| Compound | Space group | Functional | Mean interatomic distance between scandium and its 12 nearest neighbouring atoms [Å] | Mean interatomic distance between yttrium and its 12 nearest neighbouring atoms [Å] |
|---|---|---|---|---|
| Ni6Rh3Sc2Y | C2/m, #12 | r2SCAN | 2.679 | 2.730 |